First-principles data

Within DFT-r2SCAN, monoclinic Cu₃S₂ (space group Cm) is found to have a mean Bader charge (Cu) of 0.53 e and a mean Bader charge (S) of -0.80 e. Within DFT-r2SCAN, orthorhombic LaPd₂Al₃ (space group Cmcm) is found to have a mean Bader charge (La) of 1.37 e, a mean Bader charge (Pd) of -2.34 e and a mean Bader charge (Al) of 1.10 e. Sc2Pd3Ga5 (space group Cmc21) was studied in DFT-r2SCAN, where its mean Bader charge (Sc) equals 1.58 e, its mean Bader charge (Pd) equals -1.17 e and its mean Bader charge (Ga) equals 0.07 e. triclinic Na₄VO₄ (space group P1̄) was studied in r2SCAN+U, where its mean Bader charge (Na) equals 0.86 e, its mean Bader charge (V) equals 2.03 e and its mean Bader charge (O) equals -1.37 e. tetragonal Np₂Co₂In (space group P4/mbm) was studied in DFT-r2SCAN, where its mean Bader charge (Np) equals 1.00 e, its mean Bader charge (Co) equals -0.83 e and its mean Bader charge (In) equals -0.34 e. Within DFT-r2SCAN, Ba6Tl5 (space group Immm) is found to have a mean Bader charge (Ba) of 1.11 e and a mean Bader charge (Tl) of -1.33 e. monoclinic Sc₄Sb₂AsTe (space group P2/m) was studied in DFT-r2SCAN, where its mean Bader charge (Sc) equals 1.60 e, its mean Bader charge (Sb) equals -1.61 e, its mean Bader charge (As) equals -1.80 e and its mean Bader charge (Te) equals -1.37 e. monoclinic Na₂CeO₃ (space group C2/m) was studied in DFT-r2SCAN, where its mean Bader charge (Na) equals 0.87 e, its mean Bader charge (Ce) equals 2.26 e and its mean Bader charge (O) equals -1.33 e. Within DFT-r2SCAN, AcCdPO (space group P4/nmm) is found to have a mean Bader charge (Ac) of 2.17 e, a mean Bader charge (Cd) of 0.50 e, a mean Bader charge (P) of -1.22 e and a mean Bader charge (O) of -1.44 e. rhombohedral Mg₃MoH₆ (space group R3̄) was studied in DFT-r2SCAN, where its mean Bader charge (Mg) equals 1.65 e, its mean Bader charge (Mo) equals 0.11 e and its mean Bader charge (H) equals -0.85 e. MgAgGa (space group Pmma) was studied in DFT-r2SCAN, where its mean Bader charge (Mg) equals 1.56 e, its mean Bader charge (Ag) equals -0.99 e and its mean Bader charge (Ga) equals -0.57 e. orthorhombic Sc₃RuC₃ (space group Cmcm) was studied in DFT-r2SCAN, where its mean Bader charge (Sc) equals 1.69 e, its mean Bader charge (Ru) equals -0.08 e and its mean Bader charge (C) equals -1.66 e. monoclinic Li₅ReO₅ (space group C2/m) was studied in DFT-r2SCAN, where its mean Bader charge (Li) equals 0.89 e, its mean Bader charge (Re) equals 2.54 e and its mean Bader charge (O) equals -1.40 e. Within DFT-r2SCAN, monoclinic Mg₁₆PdAl₁₂ (space group Cm) is found to have a mean Bader charge (Mg) of 1.41 e, a mean Bader charge (Pd) of -2.97 e and a mean Bader charge (Al) of -1.63 e. Within r2SCAN+rVV10, monoclinic Hg₃TeSe₂ (space group Cc) is found to have a mean Bader charge (Hg) of 0.34 e, a mean Bader charge (Te) of -0.15 e and a mean Bader charge (Se) of -0.43 e. NbO2F (space group P212121) was studied in DFT-r2SCAN, where its mean Bader charge (Nb) equals 2.94 e, its mean Bader charge (O) equals -1.09 e and its mean Bader charge (F) equals -0.76 e. triclinic C₁₆H₁₃N₃O₆S (space group P1̄) was studied in r2SCAN+rVV10, where its mean Bader charge (C) equals 0.23 e, its mean Bader charge (H) equals 0.14 e, its mean Bader charge (O) equals -1.04 e, its mean Bader charge (N) equals -0.81 e and its mean Bader charge (S) equals 3.15 e. Within DFT-r2SCAN, monoclinic Sc₄Ga₂S (space group C2/m) is found to have a mean Bader charge (Sc) of 1.40 e, a mean Bader charge (Ga) of -1.88 e and a mean Bader charge (S) of -1.86 e. monoclinic La₄As₂PSe (space group P2/m) was studied in r2SCAN+rVV10, where its mean Bader charge (La) equals 1.66 e, its mean Bader charge (As) equals -1.72 e, its mean Bader charge (P) equals -1.79 e and its mean Bader charge (Se) equals -1.40 e. Ca2Cu2Zn3 (space group C2/m) was studied in DFT-r2SCAN, where its mean Bader charge (Ca) equals 1.33 e, its mean Bader charge (Cu) equals -0.74 e and its mean Bader charge (Zn) equals -0.40 e. Within DFT-r2SCAN, monoclinic Ca₂CmNbO₆ (space group Pc) is found to have a mean Bader charge (Ca) of 1.59 e, a mean Bader charge (Cm) of 2.10 e, a mean Bader charge (Nb) of 2.86 e and a mean Bader charge (O) of -1.35 e. Within DFT-r2SCAN, orthorhombic ordered BaIn₀.₇₅Ga₀.₂₅ (space group Pmm2) is found to have a mean Bader charge (Ba) of 1.15 e, a mean Bader charge (In) of -1.14 e and a mean Bader charge (Ga) of -1.17 e. cubic BaSi₂S₅ (space group Fd3̄m) was studied in r2SCAN+rVV10, where its mean Bader charge (Ba) equals 1.59 e, its mean Bader charge (Si) equals 2.71 e and its mean Bader charge (S) equals -1.40 e. monoclinic C₆H₁₀Cl₂CuN₁₄ (space group P2₁/c) was studied in r2SCAN+rVV10, where its mean Bader charge (Cu) equals 1.09 e, its mean Bader charge (C) equals 0.59 e, its mean Bader charge (N) equals -0.33 e, its mean Bader charge (H) equals 0.12 e and its mean Bader charge (Cl) equals -0.64 e. tetragonal Pb₂MgCl₆ (space group P4₂/mnm) was studied in r2SCAN+rVV10, where its mean Bader charge (Pb) equals 1.36 e, its mean Bader charge (Mg) equals 1.75 e and its mean Bader charge (Cl) equals -0.74 e. Within DFT-r2SCAN, trigonal La₂ON (space group P3̄m1) is found to have a mean Bader charge (La) of 1.61 e, a mean Bader charge (O) of -1.44 e and a mean Bader charge (N) of -1.78 e. Within DFT-r2SCAN, cubic Cs₂TlRhF₆ (space group Fm3̄m) is found to have a mean Bader charge (Cs) of 0.92 e, a mean Bader charge (Tl) of 0.92 e, a mean Bader charge (Rh) of 1.63 e and a mean Bader charge (F) of -0.73 e. monoclinic HfZr₂Sn₄Sb₂ (space group C2) was studied in DFT-r2SCAN, where its mean Bader charge (Hf) equals 1.27 e, its mean Bader charge (Zr) equals 1.28 e, its mean Bader charge (Sn) equals -0.54 e and its mean Bader charge (Sb) equals -0.84 e. Within DFT-r2SCAN, trigonal GdYO₂Se (space group P3m1) is found to have a mean Bader charge (Gd) of 2.05 e, a mean Bader charge (Y) of 2.14 e, a mean Bader charge (O) of -1.42 e and a mean Bader charge (Se) of -1.35 e. tetragonal Fe₃IrPt₂ (space group P4/mmm) was studied in DFT-r2SCAN, where its mean Bader charge (Fe) equals 0.80 e, its mean Bader charge (Ir) equals -0.80 e and its mean Bader charge (Pt) equals -0.80 e. Within DFT-r2SCAN, Co2Ni8Ge (space group C2/m) is found to have a mean Bader charge (Co) of 0.19 e, a mean Bader charge (Ni) of -0.07 e and a mean Bader charge (Ge) of 0.15 e. monoclinic Ca₃Rh₄Ga₂ (space group C2/m) was studied in DFT-r2SCAN, where its mean Bader charge (Ca) equals 1.36 e, its mean Bader charge (Rh) equals -1.07 e and its mean Bader charge (Ga) equals 0.10 e.